1. Ruddlesden–Popper Cd2K3F7: G0W0+BSE extinction coefficient κ (λ = 193 nm) 0.000
2. Ti3Pb [Pm-3m]: r2SCAN meta-GGA extinction coefficient κ (λ = 193 nm) 2.625
3. KNbO3 [Pm-3m], +3% uniaxial strain along [001], other dimensions held: r2SCAN meta-GGA (remark: doubtful: two programs disagree under PBEsol) extinction coefficient κ (λ = 193 nm) 0.575
4. Sc6TeO12 [R-3, No. 148], at 12 gigapascals: DFT (PBEsol) (remark: doubtful: two programs disagree under PBEsol) extinction coefficient κ (λ = 193 nm) 1.103